r2SCAN+D3(BJ)-ATM gives Zn replacing Al (Zn_Al) (site 2 of 4) in Al4Se3S (space group P3m1) (site fraction 1/16) (remark: doubtful: the moment doesn't fit the electron count, so bands are partly filled on this k-mesh) a total spin magnetic moment of the cell of 0.556 μ_B and a maximum spin magnetic moment on a single atom of 0.026 μ_B.

Stillinger-Weber (force field) predicts that ZnHg3Cd2Te6 (space group Cm) has a volume of 33 Å³/atom.

vdW-DF predicts that ZnMn2Se4 (space group Fd-3m) has a net magnetic moment μ of 1.1 Bohr magnetons per atom.

PBE gives a (100)-oriented film of Ag2Sc (thickness ≈ 7 Å, Au substituted for the outermost Ag) a N(E) within ~0.2 eV of E_F of 0.769 states/eV per atom.

PBEsol gives AlGa2In2P5 (space group Cm) a unit cell dimension a of 13.16 Å, a unit-cell edge length b of 3.965 Å and a unit-cell parameter c of 9.731 Å.

r2SCAN+rVV10 gives MnFeGa2F10 (space group C2/m) a maximum spin magnetic moment on a single atom of 4.121 μ_B.

r2SCAN predicts that an ultrathin sheet of NbGaS2Se2 (space group Pm) (1-layer slab) has a work function Φ of 5.7 eV.

PBE predicts that the (110) surface of LaB5P (space group P4mm) (8.9 Å film) has a work function Φ of 3.9 eV.

vdW-DF-C09 predicts that an ultrathin sheet of Sn3S4Se2 (space group C2/m) (1-layer slab) has an E_vac − E_CBM of 5.4 eV.

PET-OMAD-S (machine-learned potential) gives Ru2NbTi (110) (space group Fm-3m) (4.4-Å-thick slab) a surface formation energy of 2.1 J/m^2.

PBE+D4 gives Au2S3 (010) (space group Fdd2) (3.5-Å-thick slab) an E_vac − E_CBM of 3.8 eV.

r2SCAN gives Ge (001) (5.7-Å-thick slab passivated with hydrogen) a γ (relative to bulk and molecular H2) of 0.624 J/m^2.

HSE06 gives In substituting for Sn in 1T-SnSe2 (space group P-3m1) (1 in 9) (remark: doubtful: the step to a band edge, which was taken from another method's bands, may not hold here) a calculated widest gap in the density of states around E_F of 0.450 eV and a calculated occupied-unoccupied gap of 0.000 eV. In the lab, undoped SnSe2 (trigonal, P-3m1) shows a band gap of 0.97 eV.

LDA predicts that SnTiSi8C10 (space group Pm) has a mean separation ⟨d⟩ between tin and its 4 closest neighbors of 2.112 Å and a mean separation ⟨d⟩ between titanium and its 4 closest neighbors of 1.997 Å.

LDA predicts that an ultrathin sheet of BiSnSbTe4 (space group R3m) (2-layer stack) has an energy of cleavage of 0.3 J/m^2.

PBEsol predicts that ZnGePAs (11-20) (space group R3m) (3.9-Å-thick slab) has an E_vac − E_CBM of 4.4 eV.

PET-OMat-S (machine-learned potential) predicts that FeLiN (11-20) (space group P6_3mc) (8.8-Å-thick slab) has a surface formation energy of 1.2 J/m^2.

PBEsol predicts that an ultrathin sheet of VSe2 (remark: doubtful) has a maximum spin magnetic moment on a single atom of 0.460 μ_B.

r2SCAN gives In6Te2Se3S (space group Cm) (remark: doubtful: it includes the strain energy of another functional's geometry) an E_mix (ref. In6Se5S and In6Te5S, both Cm) of 8.775 meV per atom.

PET-OMat-S (machine-learned potential) predicts that a neutral H interstitial (H_i) in alpha-Zr (36-atom host supercell, chemical potentials taken from the elemental phases) has an E_f of -0.5 eV.

PBE+D3(BJ) predicts that a neutral missing La atom (v_La) in rock-salt LaSb (32-site supercell) has a N(E) within ~0.4 eV of E_F of 0.383 states/eV per atom.

HSEsol predicts that AgLiF2 (110) (space group Pmn2_1) (8.5-Å-thick slab) has an E_vac − E_CBM of 4.6 eV.

PBE predicts that t-HfO2 (100) (7.1-Å-thick slab) (remark: doubtful: it includes the strain energy of another functional's geometry) has a surface formation energy of 1.0 J/m^2.

PET-OMAD-S (machine-learned potential) predicts that wurtzite CdSe (space group P63mc) has a ΔE_f of -0.6 eV per atom. Measurements on it find a formation enthalpy of -147.1 kJ/mol (α, 298.15 K, third-law evaluation, Knudsen effusion vapour pressure).

PBE predicts that a neutral missing Rb atom (v_Rb) in SnRb2F6 (space group P-3) (27-atom host supercell, chemical potentials taken from the elemental phases) has an E_f of 6.9 eV.

LDA gives the (10-10) surface of wurtzite AlN (space group P63mc) (10.8 Å film) an ionization energy of 6.0 eV. When AlN (P63mc) is measured, the ionisation energy is 9.5 eV (air-exposed epitaxial film, unchanged after sputter and anneal, synchrotron ARUPS).

LDA (VWN) gives YCl (space group R-3m) a DOS at the Fermi level of 1.994 states/eV per atom and an average Fermi velocity of 0.958 10⁵ m/s.

PBE gives BiLa2O2 (100) (space group I4/mmm) (6.1-Å-thick slab) (remark: doubtful) a N(E) within ~0.2 eV of E_F of 0.234 states/eV per atom.

WC gives a neutral missing Sc atom (v_Sc) in GaScN2 (space group R-3m) (28-site supercell) (remark: doubtful) a total spin magnetic moment of the cell of 0.122 μ_B and a maximum spin magnetic moment on a single atom of 0.007 μ_B.

PBE gives a (110)-oriented film of CuAl (thickness ≈ 8 Å, Ni substituted for the outermost Al) (remark: doubtful) a N(E) within ~0.2 eV of E_F of 0.550 states/eV per atom.

PBEsol gives A15 Mo3Si (space group Pm-3n) a N(E) within ~0.4 eV of E_F of 0.478 states/eV per atom.

PBE+D3(BJ) predicts that MgCdSnGeO6 (space group R3) has an electron effective mass of 0.22 m_0.